## Ir(111)/bcc Ta(110) CSL heterointerface containing Cl, one solute per 0.77 nm² of interface, lattice-matched at 6:5 surface cells with a 19.5° twist, mismatch strain of 0.8% and -1.3% taken up by Ta
DFT-PBEsol results
remark: not checked against measurements; an idealized interface, with no sites tried inside the Ta
solute segregation energy to the lowest-energy site from a substitutional site in bulk Ir (negative if bound): -2.10 eV

## Cl impurity at the coincidence interface of (111)-oriented Ir and (0001)-oriented Ti, substituting on the most open Ir site, one solute atom per 1.02 nm², matched at 16:13 surface cells, rotated by 13.9°, Ti strained by 2.7% and 2.7%
DFT (r2SCAN) results
remark: not checked against measurements; an idealized interface, with no sites tried inside the Ti; the interface's composition is only metastable; a lower structure may exist; a lower, rearranged form isn't counted
energy change on moving the solute from a substitutional site in bulk Ir to the segregation site: -1.84 eV

## Cl at the coherent Ir(111)/Ru(0001) interface, one solute per 0.77 nm² of interface, lattice-matched at 1:1 surface cells with a 0° twist, mismatch strain of 0.5% and 0.5% taken up by Ru
DFT (r2SCAN) results
remark: not checked against measurements; an idealized interface, with no sites tried inside the Ru
solute segregation energy to the lowest-energy site from a substitutional site in bulk Ir (negative if bound): -0.70 eV

## sulfur at the coincidence-lattice interface of iridium (111) with the aluminum-terminated (0001) face of α-phase Al2O3, 1 solute per 0.77 nm², 3:1 surface unit cell match, twist angle 30°, Al2O3 strain -1.1% and -1.1%
DFT (r2SCAN) results
remark: not checked against measurements; an idealized interface, with no sites tried inside the Al2O3; the cell's two interfaces act on each other across the thin layer
solute segregation energy to the lowest-energy site from a substitutional site in bulk Ir (negative if bound): -1.48 eV